1. Ru5Ni3 (P3m1), Cu substituting for Ru (site 2 of 5), 5% Cu: r2SCAN meta-GGA (remark: doubtful: the cells may be in different spin or electronic states, so their differences needn't come from the stated change) density of states within about 0.4 eV of the Fermi level 1.115 states/eV per atom
2. tetragonal magnesium scandium selenide (#111): DFT (PBEsol) elastic constant C44 12.33 GPa, Poisson's ratio (Hill average) 0.350, longitudinal speed of sound in a polycrystal 3.259 km/s, transverse speed of sound in a polycrystal 1.563 km/s, elastic Debye temperature 171.7 K
3. orthorhombic Ca2AgGa5 (#63): r2SCAN meta-GGA formation energy -0.43 eV/atom
4. orthorhombic Ga2Al3As3Sb2 (#44): r2SCAN+SOC electron effective mass 0.13 m_e
5. orthorhombic PbSnS3 (#62), (010)-oriented surface, 3.9 Å thick: r2SCAN meta-GGA electron affinity 3.52 eV
6. tetragonal Ca8As5Se (#82), Si_As (site 1 of 2), site fraction 1/10: r2SCAN+SOC density of states within about 0.4 eV of the Fermi level 0.367 states/eV per atom
7. tetragonal TiNbMnRu (#99): DFT (PBEsol) volume 14.0 Å³/atom
8. triclinic Ti2Sn3SSe9 (#1), Bi_Se (site 6 of 9), site fraction 1/18: r2SCAN+D3(BJ) density of states within about 0.4 eV of the Fermi level 0.206 states/eV per atom
9. monoclinic Mo5Ag (#10), (100)-oriented surface, 5.3 Å thick: r2SCAN+SOC work function 4.11 eV
10. cubic Fr2RbLuF6 (#225): PET-MAD-S 1.6 (machine-learned potential) bulk modulus 35 GPa
11. triclinic Cu2ZnSnS3Se (#1), Te_S (site 2 of 3), site fraction 1/12: HISS calculated widest gap near the Fermi level 1.791 eV, calculated gap between filled and empty levels 1.791 eV
12. CaAl2Si2-type BaMg2As2, (11-20)-oriented surface, 11.2 Å thick: r2SCAN+rVV10 ionization potential 4.12 eV
13. monoclinic In2F3 (#12), (010)-oriented surface, 6.5 Å thick: DFT (PBEsol) electron affinity 4.06 eV
14. NaSO2Br (P21/m), neutral Na vacancy, 30-atom cell, from the pure elements: MS-B86bl (remark: doubtful: it includes the strain energy of another functional's geometry) formation energy 4.15 eV
15. triclinic H8CdCuO4Cl4 (#2), S_O (2-fold site), site fraction 1/8: DD-RSH-CAM calculated gap between filled and empty levels 6.067 eV, net spin moment of the cell 2 μB, largest spin moment on one atom 0.864 μB
16. orthorhombic RuNi5 (#59), (010)-oriented surface, 7.5 Å thick: HSE06 hybrid DFT (remark: doubtful: it includes the strain energy of another functional's geometry) surface energy 1.83 J/m2